Computed values

We ran PBE0-D3(BJ)/SMD//B3LYP-D4 on HCl-driven scission of the Ge–O bond of Ge(GeH3)2(OH)–OGeH3, a cluster model of native germanium oxide, in aqueous solution (extra explicit H2O: 3, etchant: 1 mol/L, preassociated, mechanism: associative) (remark: this method missed its lab check; the change with temperature is unreliable) and found that its log₁₀(k_TST/s⁻¹) per bond (80 °C, [preassociated etchant] = 1 M) is 8.4.

When N out-diffusion at Si-terminated NbSi2(10-12) (nitrogen at 1.0 atoms/nm², resurfacing from the most favorable site at most 2.15 Å deep to the most favorable surface site) is calculated with r²SCAN+rVV10 + harmonic transition-state theory on rescaled rev-vdW-DF2 geometries and vibrations (remark: not checked against measurements), the decimal logarithm of the rate constant k in reciprocal seconds at 200 °C is 6.8, the decimal logarithm of the rate constant k in reciprocal seconds at 300 °C is 7.9 and the decimal logarithm of the rate constant k in reciprocal seconds at 400 °C is 8.7.

We ran ωB97X-D3(BJ) on gaseous LaCp2(SiH3)⁻ (doublet, anion of: bis(cyclopentadienyl)(silyl)lanthanum) and found that its Hirshfeld charge on La is 0.22 e, its Hirshfeld (stockholder) charge per cyclopentadienyl fragment is -0.38 e, its Hirshfeld charge on SiH3 is -0.45 e, its La Hirshfeld spin population is 0.79, its Hirshfeld spin population on each cyclopentadienyl ligand is 0.09 and its net spin on the silyl (SiH₃) ligand in the Hirshfeld scheme is 0.02.

We ran r²SCAN+rVV10 on r²SCAN geometries on tungsten interstitial in amorphous GeSe (q = +4, EF = Eg/2 above the VBM, average of the lowest-energy sites of all cells) (remark: not checked against measurements; a learned potential made the glass) and found that its solution energy relative to bulk W is 2.63 eV and its insertion energy relative to an isolated W atom is -5.73 eV.

When the reaction Al* + 3 F* + 2 CH3SH(g) → Al vacancy + AlF(SCH3)2(g) + 2 HF(g) at a top Al atom (originally bonded to 6 F) on 6-fold site of α-AlF3(01-12) (surface unit cell of 1.92 nm²) is calculated with rev-vdW-DF2//r²SCAN+rVV10 (remark: r2SCAN+rVV10 missed its lab check on which materials etch), the energy change of the overall reaction per etched atom is 6.27 eV.

We ran ωB97M-V//ωB97X-D3(BJ) on the gas-phase ligand exchange SnHCl3 + BH3 → SnH2Cl2 + BH2Cl (remark: not checked against measurements) and found that its ΔH‡(298 K) relative to separated reactants on the singlet surface is 1.7 kJ/mol.

When the etch reaction PbF2(s) + 2 CH3OH(g) → Pb(OCH3)2(g) + 2 HF(g) of PbF2(s) (Fm-3m) is calculated with rev-vdW-DF2//r²SCAN+rVV10 (remark: only r2SCAN+rVV10 has a lab check's verdict), the energy change of the overall reaction per etched atom is 3.22 eV.

We ran PBEsol on r²SCAN geometries on In migration by the interstitial mechanism in Ti2AlC (P63/mmc) (remark: not checked against measurements) and found that its in-plane migration barrier, (001) plane is 0.74 eV, its upper bound on the barrier to 3D long-range migration, Em is 9.16 eV and its highest saddle-point energy along the In diffusion path relative to bulk In is 1.59 eV.

When the reactant complex of the gas-phase ligand exchange SnH3(CH3) + BH3 → SnH4 + BH2CH3 (singlet) is calculated with PW6B95-D3(BJ)//ωB97X-D3(BJ) (remark: not checked against measurements), the enthalpy relative to the separated reactants at 298 K is -70.7 kJ/mol.

We ran rev-vdW-DF2//r²SCAN+rVV10 on the reaction N2H4 → NHNH2* + H* (dissociative adsorption) on bare a-InGaZnO4 (1.16 nm² surface cell) (remark: r2SCAN+rVV10 missed its lab check on barriers; a lower path may exist; one patch of a glass that a learned potential made) and found that its E(TS) − E(adsorbed reactants) is 0.99 eV, its transition state energy ETS referenced to the non-interacting reactants is -0.96 eV and its activation energy of the backward reaction is 0.24 eV.

We ran hybrid DFT (HSE06) on interstitial hydrogen near the interface of amorphous SiO2 on (010) β-Ga2O3 (0.0 Å into the β-Ga2O3 from interface 2, bonded to 1 O at charge +1, bonded to 1 Ga at charge -1) (remark: one site in one model; shallow levels aren't counted) and found that its stable charge across the gap of β-Ga2O3 is 1 e.

When loss of one I from adsorbed SiI3OC(CH3)(CHC(CH3)(O)) to adsorbed SiI2OC(CH3)(CHC(CH3)(O)) plus adsorbed I on Ni/Si-terminated NiSi(010) in the b < a < c setting is calculated with harmonic transition-state theory on r²SCAN+rVV10//rev-vdW-DF2 (remark: the same calculation in rev-vdW-DF2 missed its lab check on barriers; the barrier may be too low, as DFT didn't follow the whole path; it probably has a faster way to split), the lg(k_rev/s⁻¹) at 300 °C, site-normalised, unit coverages is -4.3 and the log10 of the reactive uptake coefficient per gas-surface collision at T = 300 °C is 0.0.

When S migration by the interstitial mechanism in WSi2 (I4/mmm) (in the fastest direction, within the (001) plane, under 1 bar each of H2S and H2, as if the solution stayed dilute and no compound formed) is calculated with PBEsol + harmonic transition-state theory on rescaled r²SCAN geometries and vibrations (remark: not checked against measurements), the log₁₀ of the permeability Φ (atoms m⁻¹ s⁻¹) at 100 °C is -86.6, the log₁₀ of the permeability Φ (atoms m⁻¹ s⁻¹) at 400 °C is -39.3 and the log₁₀ of the permeability Φ (atoms m⁻¹ s⁻¹) at 800 °C is -17.2.

We ran binary-encounter-Bethe (BEB) theory on Hartree-Fock orbitals with an ωB97M-V threshold on gaseous Mn(SiH3)(CO)4 (name: tetracarbonyl(silyl)manganese) (remark: not checked against measurements) and found that its k_ion (Maxwellian electrons, kBT = 2 eV) is 4.1e-16 m³/s, its k_ion (Maxwellian electrons, kBT = 3 eV) is 2.9e-15 m³/s, its k_ion (Maxwellian electrons, kBT = 5 eV) is 1.8e-14 m³/s and its k_ion (Maxwellian electrons, kBT = 10 eV) is 1e-13 m³/s.

When an O atom (bonded to 1 In, 1 Ga and 2 Zn; 3.43 Å from the defect) at interstitial H (charge +1; as a hydroxyl; nearest metals Zn at 2.4 Å, Zn at 2.4 Å, Zn at 2.5 Å, Ga at 2.6 Å and Zn at 2.6 Å) in amorphous phase of In-Ga-Zn-O with 1:3:6 cation stoichiometry is calculated with HSE06 on r²SCAN geometries (remark: such values missed their lab check; a learned potential made the glass), the ¹⁷O QCC (C_Q) is 2.67 MHz.

When ZrO2:Ti (Pca2₁, Ti on 12.5% of cation sites) (biaxially strained (-2%) (001) film, single Zr28Ti4O64 SQS, coherent polarization reversal, O-crossing path through Pbcm (cation planes traversed)) is calculated with DFT (r2SCAN) (remark: the same calculation in r2SCAN+rVV10 missed its lab check; real films switch at far lower fields), the theoretical intrinsic coercivity from the steepest slope of the polarization-reversal path, forward is 11.2 MV/cm and the Ec,int from the path's maximum slope, backward direction is 11.1 MV/cm.

We ran LAK ΔSCF on r²SCAN geometries on a Ga atom (neighbours O at 1.87, 1.88 and 1.89 Å; H at 1.55 Å; nearest metal Zn at 2.80 Å; 1.55 Å from the defect) at an O vacancy holding one H (charge +1; as H on metal; the missing O was bonded to 1 In and 2 Ga; nearest metals Ga at 1.6 Å, Ga at 2.8 Å, In at 2.8 Å, In at 2.9 Å and Zn at 3.2 Å) in amorphous phase of In-Ga-Zn-O with 1:2:1 cation stoichiometry (remark: not checked against measurements; a learned potential made the glass; without the cell's charged background, about 0.2 eV higher per unit of positive charge) and found that its Ga 2p chemical shift in binding energy, referenced to the average of all Ga sites in the defect-free film is -0.06 eV.

We ran hybrid DFT (HSE06) on the Bi_Ca defect in cubic CaF2 and found that its shortest Bi–F bond length, q = +3 is 2.11 angstrom, its Bi off-site displacement, q = +3 is 0.00 angstrom, its shortest Bi–F bond length, q = +2 is 2.22 angstrom, its Bi off-site displacement, q = +2 is 0.00 angstrom, its shortest Bi–F bond length, q = -1 is 2.25 angstrom and its Bi off-site displacement, q = -1 is 0.53 angstrom.

When the gas-phase ligand exchange Co(acac)2 + Si2H6 → CoH(acac) + CH3C(O)CHC(CH3)OSiH2SiH3 (acac: acetylacetonate) is calculated with PBE0-D3(BJ)//ωB97X-D3(BJ) (remark: not checked against measurements; the saddle lies below the separated products), the ΔH‡ for the quartet channel at T = 298 K referenced to the isolated reactants is 72.6 kJ/mol.

When the surface reaction W(CH3)2(CH)_ads → W(CH3)(CH)_ads + CH3_ads over W(110) is calculated with r²SCAN+rVV10//rev-vdW-DF2 (remark: the same calculation in rev-vdW-DF2 missed its lab check; an earlier saddle may be higher), the activation energy (Ea) relative to the adsorbed reactant state is 0.56 eV.

When Sc substituting for Zn at the 180° domain wall on (21-30) in wurtzite ZnO (IDB* inversion domain boundary, kinks every 2½ unit cells, wall step by motion of these kinks, defect charge +1, 1 defect per 89 Å² of wall) is calculated with LDA on r²SCAN+rVV10 geometries (remark: not checked against measurements; uncorrected for its images' field, which can attract the wall), the E_bind (defect–wall, positive when attractive) is 0.058 eV and the abs(ΔE) between the two domains is 0.000 eV.

When B on Si's site next to interstitial Cu in alpha-quartz SiO2 (P3221) (net spin 1 μB at charge -1 and 0 μB at charge -2, in a metastable form at charge -1) is calculated with DFT (r2SCAN) (remark: it has rearranged away from the named sites; one charge is never the lowest (negative U); such barriers missed their lab check, and real ones can be far lower), the classical electron capture barrier at charge -1 from the configuration coordinate diagram is 0.82 eV, the Eb (Marcus), electron capture, q = -1 is 0.56 eV and the Marcus-theory energy barrier to hole capture, initial charge -2 is 1.94 eV.

We ran r²SCAN+rVV10 on one Sc atom on free-standing monolayer 1H-WS2 with O in place of one S of the upper face (where it lands from above) and found that its Bader charge of Sc is 1.55 e, its local magnetic moment on the Sc atom from Hirshfeld partitioning is 0.44 Bohr magnetons, its net spin magnetization is 1 Bohr magnetons, its minimum Sc–O separation is 1.88 angstrom, its minimum Sc–S separation is 2.55 angstrom and its minimum Sc–W separation is 2.76 angstrom.

When the Ta_Al defect in luzonite Ga0.75Al0.25As (ordered alloy) is calculated with hybrid DFT (HSE06) (remark: spin-orbit coupling matters here, and is left out; less sure for a partly filled d or f shell; a charge may not be stable), the (+2/+1) thermodynamic transition level above the valence band edge is 0.24 eV and the (+2/+1) thermodynamic transition level below the conduction band edge is 1.43 eV.

We ran ωB97M-V/SMD//B3LYP-D4 on the first intermediate along the pathway for aqueous Zr–O cleavage by H3PO4 in ZrO2 modeled as the Zr(OH)3-OZr(OH)3 cluster (no further explicit waters, etchant at 1 mol/L, a path on which the metal first binds the new group; at this point: with the bond whole and a new group other than water on the metal) and found that its WBI(Zr–O_leaving) is 0.89, its IAO charge on the central Zr atom is 1.81 e and its IAO atomic charge on the departing O atom is -0.81 e.

When CH3 adsorbed on Ru(0001) precovered with 1.3 cod per nm² (1.59 nm² cell, cod: 1,5-cyclooctadiene) is calculated with optB88-vdW//rev-vdW-DF2 (remark: the same calculation in rev-vdW-DF2 missed its lab check on clean surfaces; the clean surface's cell may differ in width), the ΔΔE_ads vs. clean surface (positive = weaker binding) is 0.31 eV.

When the etch step (*N)2(*NH)SiH + HF(g) + HF(g) → (*N)2(*NH)SiF + HF(g) + H2(g) (HF replacing H, with a second HF as the proton's relay) on β-Si3N4(0001) with 6.0 Si-H and 6.0 NH per nm² (1.50 nm² cell) is calculated with HSE06-D3(BJ)//r²SCAN+rVV10 (remark: r2SCAN+rVV10 missed its lab check on barriers), the E(TS) − E(adsorbed reactants) is 1.79 eV, the transition state energy ETS referenced to the free reactants is 0.84 eV and the reverse activation energy relative to the adsorbed products is 2.70 eV.

When a surface O atom (bonded to 3 Zn; 2.7 Å below the adsorbate-free surface's top heavy atom) beside intact adsorbed EtSH on fluorinated ZnO(10-10) surface of wurtzite, 11.9 F per nm² (surface coverage 0.75 nm⁻²) is calculated with r²SCAN ΔSCF on r²SCAN+rVV10 geometries (remark: its lab check passed, but had no case like this; the surface is metastable, as it has a lower form; a bond of the surface opens), the O 1s BE (vs. E_vac of the adsorbate-free surface, one-point calibration to experiment) is 536.55 eV, the binding energy offset of the oxygen 1s photoemission peak from the substrate's own peak is -0.62 eV, the initial-state contribution to the O 1s core-level shift relative to the substrate peak is -0.86 eV and the final-state (screening) contribution to the O 1s binding energy shift from the substrate line is 0.24 eV.

When the Zn_Al–Zn_Al center in wurtzite AlN (charge +1, spin 3/2, about Cs symmetry, nucleus: Al with 4 N at 1.88 to 1.89 Å, 3.73 Å from the atom with the most spin, mean of 2 alike) is calculated with DD-PBE0 on HSE06 geometries (remark: rough, as it's sensitive to the k-mesh; the isotropic part lacks core polarization), the ²⁷Al isotropic hyperfine coupling constant is -6.50 MHz and the ²⁷Al dipolar hyperfine coupling b (A∥ = a_iso + 2b) is 0.65 MHz.

We ran DFT (r2SCAN) on the P_Te–P_Te center in cubic CdTe (charge +2, C1 symmetry, local vibrational mode: the 7th highest of 7 found about its light atoms) (remark: may lie within the host's longitudinal optical band) and found that its lesser of the fractional contributions to the mode kinetic energy from the 2 Cd neighbours 2.60 Å away from the P of the defect is 0.05.

We ran ωB97M-V/SMD//B3LYP-D4 on the OH⁻/N(CH3)4⁺ etching of the Ge-H bond of the Ge(GeH3)3-H cluster (model for Ge) in water (extra explicit H2O: 3, etchant: 1 mol/L, preassociated, pathway: direct, no adduct) (remark: this method missed its lab check) and found that its electronic energy ΔE of the prereaction complex referenced to the free reactants is -35.1 kJ/mol, its relative electronic energy of the bond-cleaved intermediate with a new group on the central atom (separated reactants as zero) is 52.2 kJ/mol, its electronic energy of TS2 (H transfer) relative to the separated reactants is 61.9 kJ/mol and its relative electronic energy of the product complex (separated reactants set to zero) is -18.7 kJ/mol.

When the Mn_Ga–V_N center in wurtzite GaN (P63mc) (charge 0, spin 5/2, about Cs symmetry, nucleus: Ga with 4 N at 1.91 to 1.96 Å, 3.19 Å from the atom with the most spin, mean of 2 alike) is calculated with hybrid DFT (HSE06), the nuclear quadrupole coupling constant (NQCC) of gallium-69 is -9.78 MHz, the electric field gradient asymmetry parameter is 0.52, the site spin magnetisation (Voronoi-cell integration) is 0.010 electrons, the spin-up minus spin-down s occupation in the atom's PAW sphere is 0.002 electrons, the p-projected spin magnetization within the atom's PAW sphere is 0.003 electrons and the d-projected spin magnetization within the atom's PAW sphere is 0.003 electrons.